amorphous In-Ga oxide (In:Ga = 1:5), O atom (bonded to 3 Ga; 3.10 Å from the defect) at interstitial H (charge -1; as a hydroxyl; nearest metals Ga at 2.5 Å, Ga at 2.5 Å, Ga at 2.6 Å, Ga at 2.6 Å and Ga at 2.9 Å)
functional: HSE06 on r2SCAN geometries
remark: such values missed their lab check; a learned potential made the glass; metals trap two of the electrons, and in HSE06 such forms are almost never as stable as charge +1; includes a lasting rearrangement of the glass
quadrupole coupling C_Q of ¹⁷O: 5.37 MHz

a-GaZnO (Ga:Zn = 1:2), O atom (bonded to 1 Ga and 3 Zn; 3.58 Å from the defect) at an O vacancy holding one H (charge -1; as H on metal; the missing O was bonded to 4 Zn; nearest metals Zn at 1.7 Å, Zn at 2.0 Å, Zn at 2.3 Å, Zn at 2.7 Å and Zn at 3.3 Å)
functional: LAK on r2SCAN geometries
remark: such values missed their lab check; a learned potential made the glass; it may ionize in a larger cell; metals trap two of the electrons, and in HSE06 such forms are almost never as stable as charge +1; includes a lasting rearrangement of the glass
quadrupole coupling C_Q of ¹⁷O: 1.82 MHz

amorphous In-Ga-Zn oxide (In:Ga:Zn = 1:4:1), O atom (neighbours Ga at 1.80 Å (which has 4 O), Ga at 2.00 Å (5 O), In at 2.15 Å (6 O); 3.67 Å from the defect) at an O vacancy holding one H (charge -1; as H on metal; the missing O was bonded to 1 In, 2 Ga and 1 Zn; nearest metals Ga at 1.7 Å, Zn at 2.1 Å, In at 2.3 Å, Ga at 2.6 Å and Ga at 3.4 Å)
functional: LAK on r2SCAN geometries
remark: such values missed their lab check; a learned potential made the glass; metals trap two of the electrons, and in HSE06 such forms are almost never as stable as charge +1; includes a lasting rearrangement of the glass; the sign means little, as η is near 1
quadrupole coupling C_Q of ¹⁷O: -4.90 MHz
field-gradient asymmetry η: 0.92

amorphous In-Zn oxide (In:Zn = 1:2), O atom (neighbours Zn at 1.93 Å (which has 3 O), Zn at 1.96 Å (4 O), Zn at 1.98 Å (4 O), In at 2.25 Å (6 O); 2.52 Å from the defect) at interstitial H (charge -1; as H on metal; nearest metals Zn at 1.9 Å, In at 1.9 Å, Zn at 1.9 Å, Zn at 3.2 Å and Zn at 3.2 Å)
functional: LAK on r2SCAN geometries
remark: such values missed their lab check; a learned potential made the glass; usually not the lowest form at this charge; includes a lasting rearrangement of the glass
quadrupole coupling C_Q of ¹⁷O: -1.49 MHz
field-gradient asymmetry η: 0.26

a-InGaO (In:Ga = 2:1), O atom (bonded to 3 Ga; 2.74 Å from the defect) at an O vacancy holding one H (charge -1; as H on metal; the missing O was bonded to 2 In and 2 Ga; nearest metals In at 1.9 Å, Ga at 1.9 Å, Ga at 2.1 Å, In at 2.6 Å and Ga at 3.5 Å)
functional: LAK on r2SCAN geometries
remark: such values missed their lab check; a learned potential made the glass; metals trap two of the electrons, and in HSE06 such forms are almost never as stable as charge +1
quadrupole coupling C_Q of ¹⁷O: 4.81 MHz

a-InZnO (In:Zn = 2:1), O atom (neighbours Zn at 2.04 Å (which has 4 O), In at 2.17 Å (5 O), In at 2.18 Å (5 O), In at 2.50 Å (5 O); 2.21 Å from the defect) at an O vacancy (charge +2; the missing O was bonded to 3 In and 1 Zn; nearest metals Zn at 2.1 Å, In at 2.4 Å, In at 2.5 Å, In at 3.0 Å and Zn at 3.7 Å)
functional: r2SCAN
remark: such values missed their lab check; a learned potential made the glass; includes a lasting rearrangement of the glass
quadrupole coupling C_Q of ¹⁷O: 1.72 MHz
field-gradient asymmetry η: 0.40

a-InZnO (In:Zn = 1:3), O atom (bonded to 2 In and 2 Zn; 3.37 Å from the defect) at an O vacancy (charge +2; the missing O was bonded to 1 In and 3 Zn; nearest metals Zn at 2.1 Å, Zn at 2.1 Å, In at 2.5 Å, Zn at 2.8 Å and In at 3.3 Å)
functional: r2SCAN
remark: such values missed their lab check; a learned potential made the glass
quadrupole coupling C_Q of ¹⁷O: 3.75 MHz
field-gradient asymmetry η: 0.75

amorphous In-Ga oxide (In:Ga = 3:1), O atom (bonded to 4 In; 3.18 Å from the defect) at an O vacancy (charge +2; the missing O was bonded to 2 In and 1 Ga; nearest metals Ga at 2.0 Å, In at 2.5 Å, In at 3.0 Å, In at 3.2 Å and Ga at 3.4 Å)
functional: HSE06 on r2SCAN geometries
remark: such values missed their lab check; a learned potential made the glass; includes a lasting rearrangement of the glass
quadrupole coupling C_Q of ¹⁷O: -5.34 MHz

a-InZnO (In:Zn = 1:5), O atom (bonded to 3 Zn at 1.93 to 1.96 Å), defect-free, quenched sample 4
functional: HSE06 on r2SCAN geometries
remark: such values missed their lab check; a learned potential made the glass; the sign means little, as η is near 1
quadrupole coupling C_Q of ¹⁷O: 4.48 MHz

amorphous 1:1:4 indium-gallium-zinc oxide, O atom (bonded to 1 In, 1 Ga and 1 Zn; 2.80 Å from the defect) at an O vacancy with one H 4.2 Å away (charge -1; as H on metal; the missing O was bonded to 1 In and 3 Zn; the metals nearest to the vacant site are Ga at 1.5 Å, In at 1.8 Å, Zn at 2.5 Å, Zn at 2.6 Å and Zn at 3.3 Å)
functional: LAK on r2SCAN geometries
remark: such values missed their lab check; a learned potential made the glass; metals trap two of the electrons, and in HSE06 such forms are almost never as stable as charge +1
quadrupole coupling C_Q of ¹⁷O: 4.73 MHz

amorphous 5:1:6 indium-gallium-zinc oxide, O atom (bonded to 4 Zn at 1.90 to 2.07 Å), defect-free, quenched sample 6
functional: HSE06 on r2SCAN geometries
remark: such values missed their lab check; a learned potential made the glass
quadrupole coupling C_Q of ¹⁷O: -2.18 MHz

amorphous 1:2:1 indium-gallium-zinc oxide, O atom (bonded to 1 Ga and 2 Zn; 2.92 Å from the defect) at interstitial H (charge +1; as a hydroxyl; nearest metals Ga at 2.4 Å, Ga at 2.8 Å, Ga at 2.8 Å, Zn at 2.8 Å and Ga at 2.9 Å)
functional: LAK on r2SCAN geometries
remark: such values missed their lab check; a learned potential made the glass; includes a lasting rearrangement of the glass
quadrupole coupling C_Q of ¹⁷O: 4.61 MHz

amorphous Ga2O3, O atom (bonded to 3 Ga; 2.17 Å from the defect) at interstitial H (charge +1; as a hydroxyl; nearest metals Ga at 2.4 Å, Ga at 2.5 Å, Ga at 3.0 Å, Ga at 3.1 Å and Ga at 3.2 Å)
functional: r2SCAN
remark: such values missed their lab check; a learned potential made the glass; the sign means little, as η is near 1
quadrupole coupling C_Q of ¹⁷O: -4.70 MHz
field-gradient asymmetry η: 0.91

a-InGaO (In:Ga = 1:2), O atom (bonded to 2 In and 1 Ga; to 2 In and 2 Ga without the defect; 2.19 Å from the defect) at an O vacancy (charge +2; the missing O was bonded to 1 In and 2 Ga; nearest metals Ga at 2.0 Å, Ga at 2.1 Å, In at 2.2 Å, Ga at 3.3 Å and Ga at 3.5 Å)
functional: r2SCAN
remark: such values missed their lab check; a learned potential made the glass
quadrupole coupling C_Q of ¹⁷O: 5.49 MHz
field-gradient asymmetry η: 0.41

amorphous Ga-Zn oxide (Ga:Zn = 1:1), O atom (bonded to 3 Ga at 1.86 to 1.89 Å), defect-free, quenched sample 6
functional: HSE06 on r2SCAN geometries
remark: such values missed their lab check; a learned potential made the glass
quadrupole coupling C_Q of ¹⁷O: 6.20 MHz

amorphous 1:1:2 indium-gallium-zinc oxide, O atom (bonded to 1 In, 1 Ga and 2 Zn; 3.15 Å from the defect) at interstitial H (charge -1; as H on metal; nearest metals Zn at 1.8 Å, Zn at 1.8 Å, Zn at 2.5 Å, Zn at 2.7 Å and In at 3.0 Å)
functional: r2SCAN
remark: such values missed their lab check; a learned potential made the glass; usually not the lowest form at this charge
quadrupole coupling C_Q of ¹⁷O: 1.67 MHz
field-gradient asymmetry η: 0.86

amorphous In-Ga-Zn oxide (In:Ga:Zn = 2:1:3), O atom (bonded to 1 In, 1 Ga and 2 Zn; 3.69 Å from the defect) at interstitial H (charge -1; as H on metal; nearest metals Zn at 1.6 Å, In at 1.9 Å, Zn at 2.4 Å, Zn at 2.5 Å and Ga at 2.9 Å)
functional: HSE06 on r2SCAN geometries
remark: such values missed their lab check; a learned potential made the glass; usually not the lowest form at this charge; the sign means little, as η is near 1
quadrupole coupling C_Q of ¹⁷O: -3.26 MHz

amorphous In-Ga oxide (In:Ga = 1:1), O atom (bonded to 3 Ga; 3.24 Å from the defect) at an O vacancy holding one H (charge -1; as H on metal; the missing O was bonded to 3 In and 1 Ga; nearest metals In at 1.6 Å, Ga at 1.7 Å, In at 2.4 Å, In at 2.4 Å and Ga at 3.6 Å)
functional: LAK on r2SCAN geometries
remark: such values missed their lab check; a learned potential made the glass; metals trap two of the electrons, and in HSE06 such forms are almost never as stable as charge +1
quadrupole coupling C_Q of ¹⁷O: 6.72 MHz

amorphous 5:1:3 indium-gallium-zinc oxide, O atom (bonded to 2 In, 1 Ga and 1 Zn; 3.59 Å from the defect) at an O vacancy with one H 2.5 Å away (charge -1; as H on metal; the missing O was bonded to 2 In, 1 Ga and 1 Zn; the metals nearest to the vacant site are In at 1.8 Å, In at 1.9 Å, In at 2.7 Å, In at 3.3 Å and Ga at 3.6 Å)
functional: HSE06 on r2SCAN geometries
remark: such values missed their lab check; a learned potential made the glass; it may ionize in a larger cell; metals trap two of the electrons, and in HSE06 such forms are almost never as stable as charge +1
quadrupole coupling C_Q of ¹⁷O: 2.58 MHz

amorphous 2:3:1 indium-gallium-zinc oxide, O atom (bonded to 1 In and 2 Ga; to 2 In and 2 Ga without the defect; 3.09 Å from the defect) at an O vacancy (charge 0; the missing O was bonded to 3 In; nearest metals In at 1.4 Å, In at 2.1 Å, In at 2.2 Å, Ga at 3.1 Å and Zn at 3.3 Å)
functional: HSE06 on r2SCAN geometries
remark: such values missed their lab check; a learned potential made the glass
quadrupole coupling C_Q of ¹⁷O: 4.95 MHz

amorphous Ga-Zn oxide (Ga:Zn = 2:1), O atom (bonded to 2 Ga and 1 Zn at 1.86 to 1.99 Å), defect-free, quenched sample 5
functional: r2SCAN
remark: such values missed their lab check; a learned potential made the glass
quadrupole coupling C_Q of ¹⁷O: 3.38 MHz
field-gradient asymmetry η: 0.49

amorphous 1:3:6 indium-gallium-zinc oxide, O atom (bonded to 1 In, 1 Ga and 2 Zn; 3.94 Å from the defect) at interstitial H (charge -1; as H on metal; nearest metals Zn at 1.7 Å, Zn at 1.7 Å, Zn at 3.1 Å, Zn at 3.1 Å and Zn at 3.3 Å)
functional: HSE06 on r2SCAN geometries
remark: such values missed their lab check; a learned potential made the glass; usually not the lowest form at this charge
quadrupole coupling C_Q of ¹⁷O: 2.44 MHz

amorphous InGaZnO4 with a low mass density of 5.53 g cm⁻³, O atom (bonded to 2 In and 2 Ga; 3.28 Å from the defect) at an O vacancy with one H 2.6 Å away (charge -1; as H on metal; the missing O was bonded to 2 In and 1 Zn; the metals nearest to the vacant site are In at 1.5 Å, In at 1.9 Å, Zn at 3.3 Å, Zn at 3.4 Å and Zn at 3.5 Å)
functional: HSE06 on r2SCAN geometries
remark: such values missed their lab check; a learned potential made the glass; the structure isn't a minimum in HSE06; metals trap two of the electrons, and in HSE06 such forms are almost never as stable as charge +1
quadrupole coupling C_Q of ¹⁷O: 2.31 MHz

amorphous 2:1:2 indium-gallium-zinc oxide, O atom (bonded to 2 In and 1 Ga; 2.98 Å from the defect) at an O vacancy holding one H (charge +1; as H on metal; the missing O was bonded to 3 In and 1 Zn; nearest metals In at 1.8 Å, Zn at 2.0 Å, In at 2.2 Å, Ga at 3.5 Å and Zn at 3.7 Å)
functional: HSE06 on r2SCAN geometries
remark: such values missed their lab check; a learned potential made the glass; includes a lasting rearrangement of the glass
quadrupole coupling C_Q of ¹⁷O: 5.25 MHz

a-InZnO (In:Zn = 5:1), O atom (bonded to 2 In and 1 Zn; 2.88 Å from the defect) at an O vacancy (charge 0; the missing O was bonded to 2 In and 1 Zn; nearest metals In at 1.2 Å, In at 2.1 Å, Zn at 2.2 Å, Zn at 3.1 Å and In at 3.4 Å)
functional: r2SCAN
remark: such values missed their lab check; a learned potential made the glass; the sign means little, as η is near 1
quadrupole coupling C_Q of ¹⁷O: -4.03 MHz
field-gradient asymmetry η: 0.94

amorphous 2:1:1 indium-gallium-zinc oxide, O atom (bonded to 3 In and 1 Zn; 2.92 Å from the defect) at an O vacancy holding one H (charge -1; as H on metal; the missing O was bonded to 1 In and 2 Ga; nearest metals Ga at 1.9 Å, Ga at 2.0 Å, In at 2.3 Å, In at 3.0 Å and Zn at 3.5 Å)
functional: LAK on r2SCAN geometries
remark: such values missed their lab check; a learned potential made the glass; it may ionize in a larger cell; metals trap two of the electrons, and in HSE06 such forms are almost never as stable as charge +1
quadrupole coupling C_Q of ¹⁷O: 1.27 MHz

amorphous Ga-Zn oxide (Ga:Zn = 1:5), O atom (bonded to 1 Ga and 3 Zn; 3.96 Å from the defect) at an O vacancy (charge 0; the missing O was bonded to 1 Ga and 3 Zn; nearest metals Ga at 1.6 Å, Zn at 1.7 Å, Zn at 2.6 Å, Zn at 2.8 Å and Ga at 3.2 Å)
functional: LAK on r2SCAN geometries
remark: such values missed their lab check; a learned potential made the glass
quadrupole coupling C_Q of ¹⁷O: -2.41 MHz

a-GaZnO (Ga:Zn = 5:1), O atom (bonded to 3 Ga; 2.76 Å from the defect) at an O vacancy (charge 0; the missing O was bonded to 3 Ga; nearest metals Ga at 1.6 Å, Ga at 1.6 Å, Ga at 2.9 Å, Zn at 3.7 Å and Ga at 3.7 Å)
functional: r2SCAN
remark: such values missed their lab check; a learned potential made the glass
quadrupole coupling C_Q of ¹⁷O: 5.42 MHz
field-gradient asymmetry η: 0.18

amorphous In-Ga-Zn oxide (In:Ga:Zn = 1:3:2), O atom (bonded to 2 Ga and 1 Zn; 2.79 Å from the defect) at an O vacancy (charge +2; the missing O was bonded to 2 Ga and 1 Zn; nearest metals Ga at 2.0 Å, Zn at 2.2 Å, Ga at 2.2 Å, Ga at 2.9 Å and Ga at 2.9 Å)
functional: r2SCAN
remark: such values missed their lab check; a learned potential made the glass
quadrupole coupling C_Q of ¹⁷O: 5.41 MHz
field-gradient asymmetry η: 0.57